DFT results

B20 NiSi / r²SCAN+rVV10 / DOS within ~0.2 eV of EF: 0.311 states/eV per atom
CsAsH₂(010) slab in Cm, 14.8 Å film / LDA / electron affinity (EA): 2.07 eV
Hf₂PSe(112̄0) slab in R3m, 7.2 Å film / LDA / theoretical energy gap: 0.00 eV
PtAuAg2 in C2/m, (010) surface, 7.1 Å film / r2SCAN / mean nearest-neighbour (NN) spacing: 2.761 Å / film thickness measured between the outermost atomic centers: 5.780 Å / minimum interatomic distance: 2.603 Å
Ag₅Au₂Pd in Pbam / r2SCAN / lattice constant a: 5.731 Å / lattice parameter b: 11.45 Å / cell length c: 4.137 Å
TaCo6Ge6 in P6/mmm, (10-11) surface, 7.5 Å film / r2SCAN / mean nearest-neighbour (NN) spacing: 2.381 Å / film thickness measured between the outermost atomic centers: 6.298 Å / minimum interatomic distance: 2.256 Å
Pt₄Pd₂Mg₂B in I4/mmm / PET-OMat-S (machine-learned potential) / shear modulus (VRH average): 58.68 GPa / modulus of elasticity (Hill average): 157.7 GPa / maximum zone-centre vibrational frequency of the computational cell: 638.4 1/cm / enthalpy of mixing ΔH_mix from the Fm3̄m end members Mg₂Pt₆B and Mg₂Pd₆B: -19.08 meV/atom / Voigt-Reuss-Hill Poisson ratio ν_VRH: 0.343 / longitudinal sound speed in the polycrystalline material: 4.349 km s⁻¹
SnGaIrCa(010) slab in Cmc2₁, 10.5 Å film / r²SCAN+SOC (remark: doubtful: it includes the strain energy of another functional's geometry) / surface energy: 0.81 J/m²
HfSc₃LuN₄ in Cm / PET-OMat-S (machine-learned potential) / shear modulus (VRH average): 112.8 GPa / modulus of elasticity (Hill average): 271.5 GPa / maximum zone-centre vibrational frequency of the computational cell: 541.4 1/cm / enthalpy of mixing ΔH_mix from the I4/m end members Sc₄HfN₄ and Lu₄HfN₄: 9.822 meV/atom / Voigt-Reuss-Hill Poisson ratio ν_VRH: 0.203 / longitudinal sound speed in the polycrystalline material: 6.350 km s⁻¹
Bi₂AsTe in R3̄m, neutral He interstitial (Heᵢ), 32-atom cell, from the pure elements / PBEsol / formation energy E_f: 0.93 eV
Fe₃LaB₄O₁₂ in R32, S at the O position (S_O) (site 3 of 3), 4.17% S / optB88-vdW (remark: not the ground state) / theoretical energy separation between the highest filled and lowest empty states: 0.149 eV
Al₂In₄N₅As in Cm, Zn at the Al position (Zn_Al) (4-fold site), 1 in 6 / LDA / DOS within ~0.4 eV of EF: 0.042 states/eV per atom
Sn₃FeLa in I4mm / HSE06 / theoretical energy gap: 0.00 eV
Rh₄Cr₃Mo(100) slab in I4/mmm, 7.5 Å film / r2SCAN (remark: not the ground state; doubtful) / work function φ: 4.61 eV
InPO₄ in I4₁/amd, Pb at the In position (Pb_In), 1 in 8 / r²SCAN-L / net spin magnetisation per cell: 1 μ_B / maximum atom-resolved spin moment: 0.390 μ_B
YCaTeSe(112̄0) slab in R3m, 6.3 Å film / PBEsol / surface energy: 0.85 J/m²
Mn4AlFeCo2C8 in C2 / MACE-MPA-0 (machine-learned potential) / bulk modulus: 157 GPa
Au₄Y₃Si₄ in Immm, Ag at the Au position (Ag_Au) (3-fold site), 25% Ag / LDA / DOS within ~0.4 eV of EF: 0.401 states/eV per atom
Zn₂MgS₃ in P31m, P at the S position (P_S) (next to 4 Zn), 1 in 18 / r2SCAN / substitutional energy: 2.73 eV
Nb2VO6 in C2/m / r2SCAN / average electron effective mass: 1.20 m_0
Ag2Cu3Al8 in Cmmm / PBEsol / DOS within ~0.4 eV of EF: 0.265 states/eV per atom
Pd₂V₂C(101̄1) slab in R3̄m, 4.9 Å film / PBEsol / DOS within ~0.2 eV of EF: 0.991 states/eV per atom
Pt₄BaSi₄(100) slab in I4/m, 12.7 Å film / r²SCAN+SOC / work function φ: 4.23 eV
SnCuAg₂Se₄ in I4̄ / PBEsol / lowest optical phonon frequency at Γ (imaginary shown as negative): 35.22 1/cm
eldfellite (FeNaS₂O₈), Ru at the Fe position (Ru_Fe), 1 in 4 / r2SCAN (remark: not the ground state) / net spin magnetisation per cell: 16 μ_B / maximum atom-resolved spin moment: 4.070 μ_B
Zn₂MgO₃(101̄0) slab in P3̄m1, 10.4 Å film / HSE06 / mean nearest-neighbour (NN) spacing: 1.966 Å / film thickness measured between the outermost atomic centers: 9.323 Å / minimum interatomic distance: 1.868 Å
GaZnMg in P6̄m2 / PBEsol / lowest optical phonon frequency at Γ (imaginary shown as negative): 79.93 1/cm
Al₂MgO₄ in Cmcm, Cd at the Al position (Cd_Al), 1 in 20 / GW (G₀W₀@r²SCAN) / theoretical largest eigenvalue gap in the neighborhood of the Fermi level: 5.192 eV / theoretical energy separation between the highest filled and lowest empty states: 1.997 eV
Zn₈PdCa₃(100) slab in C2/m, 8.7 Å film / EV93 / DOS within ~0.2 eV of EF: 0.498 states/eV per atom
Ni₂Fe₇, (0001) film, about 7 Å thick ({111} on the underlying cubic axes), with Mn for the outermost Fe / PBEsol / magnetic moment per atom: 2.46 Bohr magnetons per atom
GaSe, Te at the Se position (Te_Se) (site 1 of 3) in a sheet, 1 in 18 / HSEsol / theoretical largest eigenvalue gap in the neighborhood of the Fermi level: 2.589 eV / theoretical energy separation between the highest filled and lowest empty states: 2.589 eV
TiZr₃S₈, neutral S vacancy defect (v_S) (next to 1 Ti and 2 Zr) in a sheet, 36-atom cell / r2SCAN / E_vac − E_VBM: 5.54 eV